Compound  Space group  Case  Method  Remark  Result
ordered AlSb0.125As0.875  F-43m  Bi-for-As substitution, ordered alloy, Wyckoff 4b, NN: 4 Al, d_avg = 2.48 Å, Δμ(Bi) = 0 eV, Δμ(As) = 0 eV vs. elements  r²SCAN with HSE06 band edges  not checked against measurements  charge-state 0 formation energy (EF at the VB maximum) 1.53 eV; defect formation energy at mid-gap 1.53 eV
GeAsSe  Pnna  P interstitial defect, Δμi = 0 for all elements, relative to the elemental phases  HSE06 hybrid DFT  a lower state may be missing; the guest may have taken a host atom's site; not checked against measurements  charge-state +3 formation energy (EF at the VB maximum) 0.44 eV; charge-state +1 formation energy (EF at the VB maximum) 1.10 eV
rhombohedral perovskite lanthanum aluminate  -  In-for-La substitution, dopant-favourable growth limit, (Δμ_In, Δμ_La) = (-0.02, -5.18) eV with respect to the elements  r²SCAN with HSE06 band edges  not checked against measurements  charge-state 0 formation energy (EF at the VB maximum) 1.56 eV; charge-state -1 formation energy (EF at the VB maximum) 5.18 eV; charge-state -2 formation energy (EF at the VB maximum) 8.71 eV; defect formation energy at mid-gap 1.56 eV
HfSiO4  I41/amd  Na on Si's site, in the growth that favours it most, with chemical potentials relative to the elements of -2.61 eV for Na and -7.1 eV for Si  r²SCAN with HSE06 band edges  not converged with the cell's size; an unsure finite-size correction; not checked against measurements  charge-state -3 formation energy (EF at the VB maximum) 14.62 eV; defect formation energy at mid-gap 3.75 eV
zinc-blende AlP  F-43m  Cd on Al's site, in the growth that favours it most, with chemical potentials relative to the elements of -0.07 eV for Cd and -1.23 eV for Al  r²SCAN with HSE06 band edges  not checked against measurements  charge-state -1 formation energy (EF at the VB maximum) 1.86 eV; defect formation energy at mid-gap 0.72 eV
ordered Ga0.5Al0.5Sb  P-4m2  Pd interstitial defect, ordered phase of the alloy, optimal growth conditions for incorporation, Pd chemical potential -1.36 eV relative to its elemental reference  r²SCAN+rVV10 with HSE06 band edges  a lower state may be missing; not checked against measurements  charge-state 0 formation energy (EF at the VB maximum) 1.72 eV; defect formation energy at mid-gap 1.72 eV
indium gallium zinc oxide  R3m  Co interstitial defect, at the chemical-potential limit giving the lowest formation energy, Δμ(Co) = 0 eV (elemental reference)  r²SCAN with HSE06 band edges  a lower state may be missing; not checked against measurements  charge-state +2 formation energy (EF at the VB maximum) -2.35 eV; charge-state +1 formation energy (EF at the VB maximum) 0.13 eV; defect formation energy at mid-gap 0.67 eV
InAl3As4  P-43m  interstitial W, an ordered alloy, in the growth that favours it most, with chemical potentials relative to the elements of 0 eV for W  r²SCAN with HSE06 band edges  a lower state may be missing; not checked against measurements  charge-state +2 formation energy (EF at the VB maximum) 3.02 eV; charge-state +1 formation energy (EF at the VB maximum) 3.63 eV; charge-state 0 formation energy (EF at the VB maximum) 4.74 eV; charge-state -2 formation energy (EF at the VB maximum) 9.73 eV; defect formation energy at mid-gap 4.70 eV